Calculated properties

| Crystal | Case | Functional | Remark | Activation barrier from the adsorbed state [eV] |
|---|---|---|---|---|
| clean TiN(100) | reaction MoO2(acac)2 → C10H13MoO6* + H* (by C-H scission, on the surface's metal atoms; MoO2(acac)2 = bis(acetylacetonato)dioxomolybdenum) at a full inhibitor layer of aniline (bound by aniline → C6H6N* + ½ H2; 4.5 per nm²), less one molecule per cell,, 1.78 nm² cell | rev-vdW-DF2//r2SCAN+rVV10 | not checked against measurements; from a constrained structure, not a true saddle; its electronic state is in doubt; other bonds change too | 1.17 |